{"formula": "Nb3W", "sg": "Fm-3m", "xc": "GGA-PBEsol", "density of states within about 0.4 eV of the Fermi level [states/eV per atom]": 0.992, "highest zone-centre vibration of the computed cell [cm⁻¹]": 238.3}
{"formula": "Pt4Te3S", "sg": "I-42m", "xc": "GGA-PBEsol", "density of states within about 0.4 eV of the Fermi level [states/eV per atom]": 0.297, "shear modulus (Hill average) [GPa]": 16.50, "Young's modulus (Hill average) [GPa]": 46.98, "highest zone-centre vibration of the computed cell [cm⁻¹]": 310.4, "Poisson's ratio (Hill average)": 0.424}
{"formula": "Ba", "sg": "I4/mmm", "xc": "GGA-PBEsol", "density of states within about 0.4 eV of the Fermi level [states/eV per atom]": 1.403, "Drude plasma energy (mean over directions) [eV]": 3.028, "Drude plasma energy (in the basal plane) [eV]": 3.031, "Drude plasma energy (along c) [eV]": 3.021, "resistivity times mean free path, ρλ (mean over directions) [10⁻¹⁶ Ω m²]": 22.86, "resistivity times mean free path, ρλ (in the basal plane) [10⁻¹⁶ Ω m²]": 22.79}
{"formula": "Mo", "measured": "shear modulus 125.6 GPa, Young's modulus 320 GPa (fiber), C11 460 GPa (bcc), C12 179 GPa (single crystal), C44 109.2 GPa (bcc, 298 K)", "xc": "GGA-PBEsol", "density of states within about 0.4 eV of the Fermi level [states/eV per atom]": 0.645, "shear modulus (Hill average) [GPa]": 126.5, "Young's modulus (Hill average) [GPa]": 329.9, "elastic constant C11 [GPa]": 495.3, "elastic constant C12 [GPa]": 173.7, "elastic constant C44 [GPa]": 107.6}
{"formula": "B2 ScZn", "sg": "Pm-3m", "xc": "DFT-LDA", "density of states within about 0.4 eV of the Fermi level [states/eV per atom]": 0.883}
{"formula": "La3CdHg2", "sg": "P-3m1", "xc": "WC", "density of states within about 0.4 eV of the Fermi level [states/eV per atom]": 1.141}
{"formula": "Au4BiPb", "sg": "F-43m", "xc": "rSCAN", "density of states within about 0.4 eV of the Fermi level [states/eV per atom]": 0.306}
{"formula": "δ′-LiAl3", "xc": "optB88-vdW", "density of states within about 0.4 eV of the Fermi level [states/eV per atom]": 0.327}
{"formula": "FeAg", "sg": "P4/mmm", "xc": "GGA-PBE", "density of states within about 0.4 eV of the Fermi level [states/eV per atom]": 0.881, "spin polarisation near the Fermi level [%]": -66.00, "largest spin moment on one atom [μB]": 2.807}
{"formula": "rock-salt LaS", "xc": "GGA-PBEsol", "density of states within about 0.4 eV of the Fermi level [states/eV per atom]": 0.526}
{"formula": "Ge", "measured": "shear modulus 52 GPa (300 K, sqrt(C44(C11-C12)/2) from single-crystal constants), Young's modulus 137.1 GPa (diamond, single crystal, in the (111) plane), C11 128.5 GPa (cubic, 298 K), C12 48 GPa (diamond), C44 68.16 GPa", "xc": "GGA-PBEsol", "density of states within about 0.4 eV of the Fermi level [states/eV per atom]": 0.039, "shear modulus (Hill average) [GPa]": 47.94, "Young's modulus (Hill average) [GPa]": 116.3, "elastic constant C11 [GPa]": 115.0, "elastic constant C12 [GPa]": 43.61, "elastic constant C44 [GPa]": 58.43}
{"formula": "B2 RuAl", "sg": "Pm-3m", "xc": "r²SCAN", "density of states within about 0.4 eV of the Fermi level [states/eV per atom]": 0.702, "Drude plasma energy (mean over directions) [eV]": 8.036, "resistivity times mean free path, ρλ (mean over directions) [10⁻¹⁶ Ω m²]": 5.543}